| formula | space group | system | method | remark | result |
|---|---|---|---|---|---|
| YFe2BSi | I4mm | neutral Fe vacancy, 25-atom cell | GGA-PBEsol | doubtful: it relaxed to a cell whose proportions differ from the given one's by over 8% | electronic DOS in a window of about ±0.4 eV centered on the Fermi energy 0.867 states/eV per atom; electron spin polarization in an energy window around EF -16.84 %; cell spin magnetic moment 3.136 μB; largest atomic spin magnetic moment 0.661 μB |
| PdAl5 | I4/mcm | - | r²SCAN | - | unit-cell parameter a 6.363 Å; cell length c 9.951 Å |
| tetragonal intermetallic LaY₃Ag₂ | P4/mmm | substitutional Ca impurity at the Y site (8-fold site), 1 in 12 | GGA-PBEsol | - | ΔE_sub 0.0 eV |
| SrAu2Sn2 | P21/m | (010) surface, 9.2 Å film | PET-OMat-S (machine-learned potential) | doubtful: the cells may differ in a second way, such as a distortion that only some of them made, so their differences needn't come from the stated change | surface energy 0.5 J m-2 |
| NiAs-type PtSn | P63/mmc | Ge substituting for Sn, 6.25% Ge | r²SCAN | - | electronic DOS in a window of about ±0.4 eV centered on the Fermi energy 0.338 states/eV per atom |
| CuNb₂C MAX phase | - | substitutional Mo impurity at the Nb site, 1 in 16 | r²SCAN | - | electronic DOS in a window of about ±0.4 eV centered on the Fermi energy 0.609 states/eV per atom |
| (11-20) trigonal intermetallic SrAu₂AgZn₂ surface | P-3m1 | 8.9 Å film | LDA | - | vacuum work function 3.5 eV |
| Na3LiO4 | Cm | - | PBEsol+D3 | - | cell volume per atom 13 Å^3/atom |
| MnI4 | P-1 | - | HISS | - | largest atomic spin magnetic moment 4.269 μB |
| orthorhombic HfZrMoGe₂ (hafnium zirconium molybdenum germanide) | Cmmm | - | PET-OMat-S (machine-learned potential) | - | GH 93.15 GPa; VRH-averaged elastic modulus E 231.7 GPa; frequency of the highest optical mode at Γ in the computed cell 285.2 cm^-1; ΔE_mix vs. P4/mbm Hf₂MoGe₂ and P4/mbm Zr₂MoGe₂ 1.579 meV/atom; Poisson's ratio νH in the Hill approximation 0.244; isotropic aggregate VP 5.371 km s⁻¹ |
| monoclinic intermetallic Y₃Ni₈Ag | Cm | - | LDA | - | electronic DOS in a window of about ±0.4 eV centered on the Fermi energy 0.868 states/eV per atom |
| orthorhombic La₄SbSe₂S | Fmmm | - | GGA-PBEsol | - | E_form -1.9 eV per atom |